formula & functional & remark & E_form using CH4, SiH4, HCl and H2 gases as references [eV] \\
\hline
cyclo[C(CH3)(SiCl2)CHCHCHCH] adsorbed on Si-terminated HfSi(210) (axes b < c < a) & r²SCAN+rVV10//rev-vdW-DF2 & the same calculation in rev-vdW-DF2 missed its lab check & 3.40 \\